First-principles data

r²SCAN gives Ga2Co2Ge in P-3m1, no. 164 an average DOS within approximately ±0.4 eV of the Fermi level of 0.613 states/eV per atom.
GGA-PBEsol predicts that a (11-20) film of Ti2O3 (about 8 Å thick) has a workfunction of 3.8 eV.
LDA predicts that neutral V_{Ge} (site 1 of 2) in ScGe2TaO8 in I-4m2, no. 119 (supercell size: 24 atoms) (remark: doubtful: differences from other cells or methods may come from unequal k-meshes, smearings or other settings) has a maximum atom-resolved spin moment of 0.480 μ_B.
HSE06 gives Ag3CuPt8 in P-4m2, no. 115 (remark: doubtful: it includes the strain energy of another functional's geometry) an enthalpy of mixing ΔH_mix from the Fd-3m end members Pt2Ag and Pt2Cu of 1.877 meV per atom.